Relaxed structures from a DFT study of HCOOH adsorbed on Ru(0001) precovered with 5.9 CH3 per nm²

They can include metastable forms and reference structures, such as a clean host or a free molecule. Learned potentials proposed many of the starting structures, and made any amorphous part.

A slab (C7H20O2Ru64), relaxed in rev-vdW-DF2 with the first 32 atoms held:
93
Lattice="10.8425 0 0 -5.4212 9.3898 0 0 0 25" pbc="T T F"
Ru 0 1.565 6
Ru 2.711 1.565 6
Ru 5.421 1.565 6
Ru 8.132 1.565 6
Ru -1.355 3.912 6
Ru 1.355 3.912 6
Ru 4.066 3.912 6
Ru 6.777 3.912 6
Ru -2.711 6.26 6
Ru 0 6.26 6
Ru 2.711 6.26 6
Ru 5.421 6.26 6
Ru -4.066 8.607 6
Ru -1.355 8.607 6
Ru 1.355 8.607 6
Ru 4.066 8.607 6
Ru 1.355 0.783 8.138
Ru 4.066 0.783 8.138
Ru 6.777 0.783 8.138
Ru 9.487 0.783 8.138
Ru 0 3.13 8.138
Ru 2.711 3.13 8.138
Ru 5.421 3.13 8.138
Ru 8.132 3.13 8.138
Ru -1.355 5.477 8.138
Ru 1.355 5.477 8.138
Ru 4.066 5.477 8.138
Ru 6.777 5.477 8.138
Ru -2.711 7.825 8.138
Ru 0 7.825 8.138
Ru 2.711 7.825 8.138
Ru 5.421 7.825 8.138
Ru 0 1.572 10.286
Ru 2.712 1.564 10.267
Ru 5.431 1.557 10.256
Ru 8.136 1.554 10.254
Ru -1.335 3.897 10.276
Ru 1.362 3.901 10.267
Ru 4.069 3.922 10.256
Ru 6.78 3.908 10.262
Ru 2.729 6.249 10.266
Ru -2.702 6.27 10.27
Ru 0 6.254 10.254
Ru 5.417 6.254 10.255
Ru -4.048 8.593 10.264
Ru -1.363 8.603 10.26
Ru 1.367 8.614 10.272
Ru 4.07 8.606 10.264
Ru 1.331 0.763 12.335
Ru 4.098 0.803 12.34
Ru 9.508 0.751 12.339
Ru 2.715 3.121 12.3
Ru 5.398 3.084 12.338
Ru 8.131 3.162 12.316
Ru -1.394 5.449 12.32
Ru 1.364 5.506 12.322
Ru 6.808 5.457 12.314
Ru 0.028 7.799 12.314
Ru 2.671 7.802 12.33
Ru 5.417 7.851 12.321
Ru 6.765 0.807 12.35
Ru 0.036 3.136 12.405
Ru 4.093 5.452 12.375
Ru -2.675 7.843 12.387
C 8.115 4.661 14.033
C 1.336 7.055 14.045
C 5.337 9.335 14.048
C 5.454 1.55 14.082
H 2.076 2.33 14.342
H 5.307 8.278 14.431
H 0.814 0.403 14.516
H 9.858 0.456 14.486
H 4.588 1.006 14.53
H 6.381 1.042 14.472
H 5.449 2.57 14.537
H 8.117 3.62 14.456
H -1.819 5.154 14.463
H 7.233 5.189 14.474
C 4.182 5.33 14.526
H 1.35 6.014 14.464
H 0.449 7.566 14.494
H 2.238 7.569 14.473
C -2.572 7.913 14.537
O -0.112 3.241 14.604
H 3.346 4.72 14.903
H 5.116 4.881 14.897
H -3.474 7.428 14.944
H -1.693 7.375 14.924
H -2.535 8.944 14.922
H 4.101 6.343 14.954
O 1.895 2.478 15.359
C 0.69 2.97 15.505
H 0.421 3.144 16.561

A slab (C7H20O2Ru64), relaxed in rev-vdW-DF2 with the first 32 atoms held:
93
Lattice="10.8425 0 0 -5.4212 9.3898 0 0 0 25" pbc="T T F"
Ru 0 1.565 6
Ru 2.711 1.565 6
Ru 5.421 1.565 6
Ru 8.132 1.565 6
Ru -1.355 3.912 6
Ru 1.355 3.912 6
Ru 4.066 3.912 6
Ru 6.777 3.912 6
Ru -2.711 6.26 6
Ru 0 6.26 6
Ru 2.711 6.26 6
Ru 5.421 6.26 6
Ru -4.066 8.607 6
Ru -1.355 8.607 6
Ru 1.355 8.607 6
Ru 4.066 8.607 6
Ru 1.355 0.783 8.138
Ru 4.066 0.783 8.138
Ru 6.777 0.783 8.138
Ru 9.487 0.783 8.138
Ru 0 3.13 8.138
Ru 2.711 3.13 8.138
Ru 5.421 3.13 8.138
Ru 8.132 3.13 8.138
Ru -1.355 5.477 8.138
Ru 1.355 5.477 8.138
Ru 4.066 5.477 8.138
Ru 6.777 5.477 8.138
Ru -2.711 7.825 8.138
Ru 0 7.825 8.138
Ru 2.711 7.825 8.138
Ru 5.421 7.825 8.138
Ru 1.363 8.606 10.245
Ru 0.001 1.566 10.26
Ru 2.734 1.558 10.272
Ru 5.425 1.554 10.272
Ru 8.13 1.573 10.257
Ru -1.357 3.906 10.254
Ru 1.369 3.913 10.251
Ru 4.063 3.906 10.265
Ru 6.796 3.909 10.265
Ru -2.7 6.256 10.263
Ru 0.001 6.26 10.273
Ru 2.715 6.264 10.259
Ru 5.426 6.26 10.257
Ru -4.047 8.595 10.273
Ru -1.355 8.604 10.291
Ru 4.073 8.593 10.269
Ru 6.78 0.747 12.334
Ru 1.32 0.769 12.309
Ru 9.518 0.766 12.307
Ru 2.675 3.141 12.341
Ru 0.035 3.175 12.327
Ru 5.428 3.164 12.311
Ru 1.353 5.445 12.348
Ru -1.348 5.478 12.298
Ru 4.105 5.472 12.329
Ru 6.753 5.458 12.323
Ru 2.687 7.823 12.338
Ru 5.412 7.868 12.327
Ru 4.063 0.815 12.389
Ru 8.168 3.125 12.369
Ru -2.699 7.791 12.394
Ru 0.034 7.823 12.358
C 10.796 0.008 14.047
C 5.41 4.742 14.046
C 1.374 3.906 14.084
C 1.448 8.63 14.054
H -0.957 6.557 14.31
H 6.896 0.304 14.424
H 0.851 0.516 14.48
H 9.9 0.51 14.489
C 3.97 1.028 14.539
C 8.289 3.099 14.52
H 0.473 3.408 14.52
H 2.264 3.379 14.511
H 5.429 3.715 14.482
H 1.388 4.941 14.513
H 4.518 5.263 14.485
H 6.308 5.269 14.463
H 2.374 8.137 14.462
H 5.388 8.358 14.467
O -2.981 7.769 14.572
H 0.596 8.145 14.573
H 2.935 0.965 14.905
H 4.402 1.973 14.9
H 7.386 2.62 14.933
H 9.167 2.551 14.894
H 8.35 4.13 14.905
H 4.544 0.206 14.992
O -1.174 6.618 15.331
C -2.293 7.283 15.476
H -2.609 7.377 16.529

A slab (C7H20O2Ru64), relaxed in rev-vdW-DF2 with the first 32 atoms held:
93
Lattice="10.8425 0 0 -5.4212 9.3898 0 0 0 25" pbc="T T F"
Ru 0 1.565 6
Ru 2.711 1.565 6
Ru 5.421 1.565 6
Ru 8.132 1.565 6
Ru -1.355 3.912 6
Ru 1.355 3.912 6
Ru 4.066 3.912 6
Ru 6.777 3.912 6
Ru -2.711 6.26 6
Ru 0 6.26 6
Ru 2.711 6.26 6
Ru 5.421 6.26 6
Ru -4.066 8.607 6
Ru -1.355 8.607 6
Ru 1.355 8.607 6
Ru 4.066 8.607 6
Ru 1.355 0.783 8.138
Ru 4.066 0.783 8.138
Ru 6.777 0.783 8.138
Ru 9.487 0.783 8.138
Ru 0 3.13 8.138
Ru 2.711 3.13 8.138
Ru 5.421 3.13 8.138
Ru 8.132 3.13 8.138
Ru -1.355 5.477 8.138
Ru 1.355 5.477 8.138
Ru 4.066 5.477 8.138
Ru 6.777 5.477 8.138
Ru -2.711 7.825 8.138
Ru 0 7.825 8.138
Ru 2.711 7.825 8.138
Ru 5.421 7.825 8.138
Ru 8.147 1.561 10.247
Ru -1.341 3.912 10.249
Ru 4.082 3.908 10.238
Ru -0.004 1.576 10.277
Ru 2.71 1.56 10.257
Ru 5.434 1.566 10.257
Ru 1.349 3.913 10.286
Ru 6.783 3.898 10.257
Ru -2.693 6.269 10.267
Ru 0.011 6.25 10.292
Ru 2.711 6.254 10.278
Ru 5.427 6.266 10.261
Ru -4.042 8.595 10.287
Ru -1.356 8.593 10.267
Ru 1.362 8.591 10.263
Ru 4.069 8.602 10.252
Ru 9.464 0.737 12.325
Ru 1.328 0.808 12.326
Ru 4.103 0.762 12.315
Ru 6.746 0.769 12.316
Ru 5.405 3.143 12.326
Ru 2.77 3.154 12.304
Ru 8.143 3.151 12.32
Ru 4.088 5.434 12.32
Ru 6.823 5.455 12.309
Ru 2.741 7.823 12.338
Ru 5.392 7.848 12.332
Ru 0 7.873 12.346
Ru 0.04 3.077 12.37
Ru -1.391 5.441 12.35
Ru 1.377 5.471 12.392
Ru -2.734 7.834 12.403
C 5.433 0.098 14.048
C 8.072 4.621 14.042
C 4.218 3.89 14.072
C 4.023 8.577 14.077
C 0.637 2.203 14.261
H -0.299 6.401 14.302
H 4.531 0.659 14.425
H 6.327 0.669 14.431
H 1.09 1.167 14.362
H 8.02 3.551 14.404
H 7.133 5.117 14.418
H 9.4 0.218 14.505
H 3.342 3.379 14.525
H 5.131 3.396 14.496
H 4.218 4.936 14.472
C -2.994 7.954 14.538
H 3.122 8.041 14.482
H 4.91 8.076 14.531
H -1.94 5.088 14.604
O 1.739 5.342 14.575
H 0.007 8.52 14.586
H -0.312 2.126 14.82
H 1.325 2.865 14.806
H -3.915 7.454 14.875
H -3.02 8.995 14.898
H -2.148 7.454 15.029
O -0.141 6.32 15.338
C 1.01 5.722 15.495
H 1.299 5.576 16.549

A slab (C7H20O2Ru64), relaxed in rev-vdW-DF2 with the first 32 atoms held:
93
Lattice="10.8425 0 0 -5.4212 9.3898 0 0 0 25" pbc="T T F"
Ru 0 1.565 6
Ru 2.711 1.565 6
Ru 5.421 1.565 6
Ru 8.132 1.565 6
Ru -1.355 3.912 6
Ru 1.355 3.912 6
Ru 4.066 3.912 6
Ru 6.777 3.912 6
Ru -2.711 6.26 6
Ru 0 6.26 6
Ru 2.711 6.26 6
Ru 5.421 6.26 6
Ru -4.066 8.607 6
Ru -1.355 8.607 6
Ru 1.355 8.607 6
Ru 4.066 8.607 6
Ru 1.355 0.783 8.138
Ru 4.066 0.783 8.138
Ru 6.777 0.783 8.138
Ru 9.487 0.783 8.138
Ru 0 3.13 8.138
Ru 2.711 3.13 8.138
Ru 5.421 3.13 8.138
Ru 8.132 3.13 8.138
Ru -1.355 5.477 8.138
Ru 1.355 5.477 8.138
Ru 4.066 5.477 8.138
Ru 6.777 5.477 8.138
Ru -2.711 7.825 8.138
Ru 0 7.825 8.138
Ru 2.711 7.825 8.138
Ru 5.421 7.825 8.138
Ru 0.002 1.573 10.254
Ru 2.714 1.56 10.257
Ru 5.449 1.552 10.279
Ru 8.121 1.558 10.261
Ru -1.342 3.891 10.274
Ru 1.352 3.907 10.261
Ru 4.076 3.928 10.265
Ru 6.783 3.91 10.257
Ru -2.714 6.274 10.265
Ru 0.003 6.257 10.268
Ru 2.725 6.254 10.293
Ru 5.418 6.256 10.258
Ru -4.04 8.6 10.268
Ru -1.353 8.597 10.27
Ru 1.363 8.606 10.269
Ru 4.06 8.604 10.267
Ru 1.318 0.78 12.325
Ru 4.06 0.815 12.308
Ru 9.543 0.795 12.311
Ru 2.761 3.105 12.315
Ru 5.395 3.11 12.319
Ru 8.138 3.17 12.33
Ru 1.352 5.431 12.334
Ru -1.407 5.468 12.3
Ru 6.794 5.453 12.32
Ru -0.009 7.802 12.323
Ru 2.727 7.819 12.342
Ru 5.423 7.872 12.31
Ru 6.816 0.811 12.422
Ru 0.06 3.186 12.371
Ru 4.076 5.52 12.387
Ru -2.689 7.847 12.388
C -0.039 0.086 14.049
C 4.103 2.339 14.041
C 8.043 4.646 14.047
C 1.586 8.88 14.18
C 0.603 4.115 14.257
H 1.039 5.171 14.334
H 5.046 2.814 14.431
H 0.86 0.602 14.477
H 9.918 0.624 14.481
O 6.915 0.73 14.548
H 4.124 1.298 14.454
H 8.066 3.608 14.478
H 7.123 5.133 14.464
H -1.944 5.2 14.491
C 4.069 5.665 14.539
C -2.641 7.876 14.541
O 0.454 8.037 14.508
H 2.51 8.291 14.465
H 5.38 8.447 14.482
H 3.265 2.861 14.552
H 1.319 3.481 14.801
H -0.315 4.19 14.857
H 4.965 5.165 14.938
H 4.072 6.699 14.918
H -1.825 7.251 14.935
H -3.582 7.462 14.936
H -0.241 8.624 14.88
H -2.537 8.896 14.948
H 3.181 5.162 14.951

A slab (C7H20O2Ru64), relaxed in rev-vdW-DF2 with the first 32 atoms held:
93
Lattice="10.8425 0 0 -5.4212 9.3898 0 0 0 25" pbc="T T F"
Ru 0 1.565 6
Ru 2.711 1.565 6
Ru 5.421 1.565 6
Ru 8.132 1.565 6
Ru -1.355 3.912 6
Ru 1.355 3.912 6
Ru 4.066 3.912 6
Ru 6.777 3.912 6
Ru -2.711 6.26 6
Ru 0 6.26 6
Ru 2.711 6.26 6
Ru 5.421 6.26 6
Ru -4.066 8.607 6
Ru -1.355 8.607 6
Ru 1.355 8.607 6
Ru 4.066 8.607 6
Ru 1.355 0.783 8.138
Ru 4.066 0.783 8.138
Ru 6.777 0.783 8.138
Ru 9.487 0.783 8.138
Ru 0 3.13 8.138
Ru 2.711 3.13 8.138
Ru 5.421 3.13 8.138
Ru 8.132 3.13 8.138
Ru -1.355 5.477 8.138
Ru 1.355 5.477 8.138
Ru 4.066 5.477 8.138
Ru 6.777 5.477 8.138
Ru -2.711 7.825 8.138
Ru 0 7.825 8.138
Ru 2.711 7.825 8.138
Ru 5.421 7.825 8.138
Ru 4.064 8.604 10.24
Ru 2.724 1.541 10.252
Ru 0.007 1.554 10.269
Ru 5.408 1.562 10.267
Ru 8.146 1.554 10.267
Ru -1.345 3.925 10.272
Ru 1.358 3.903 10.255
Ru 4.079 3.912 10.253
Ru 6.781 3.92 10.259
Ru -2.695 6.244 10.276
Ru 5.423 6.247 10.268
Ru -0.01 6.259 10.274
Ru 2.727 6.269 10.272
Ru -4.059 8.617 10.253
Ru -1.347 8.611 10.284
Ru 1.368 8.597 10.267
Ru 9.496 0.73 12.338
Ru 6.768 0.835 12.308
Ru 0.007 3.124 12.315
Ru 5.466 3.123 12.334
Ru 8.103 3.13 12.308
Ru 2.734 3.153 12.296
Ru 1.391 5.439 12.297
Ru 4.032 5.44 12.342
Ru 6.771 5.519 12.345
Ru -2.753 7.814 12.324
Ru 0.047 7.844 12.348
Ru 5.429 7.79 12.311
Ru 1.316 0.814 12.379
Ru 4.035 0.764 12.394
Ru -1.341 5.474 12.388
Ru 2.658 7.831 12.359
C 6.798 2.406 14.048
C 2.744 4.614 14.048
C 6.7 7.046 14.055
O 9.991 0.673 14.342
C 0.395 1.172 14.3
C 1.619 7.887 14.257
O 0.292 2.679 14.441
H 7.711 2.929 14.441
H 0.485 7.848 14.359
C 3.958 0.712 14.547
H 6.807 1.395 14.512
H 5.924 2.946 14.497
H 2.768 3.578 14.467
H 1.82 5.072 14.47
H 3.613 5.159 14.504
C -1.248 5.494 14.539
H 6.71 6.023 14.511
H -3.247 7.572 14.47
H 5.801 7.563 14.48
H 1.92 8.809 14.777
H 3.142 0.08 14.927
H 3.803 1.73 14.938
H -0.549 2.829 14.925
H -0.292 5.103 14.916
H -1.361 6.519 14.924
H 1.959 7.028 14.853
H 4.903 0.328 14.958
H -2.066 4.886 14.96
H 1.04 0.838 15.141
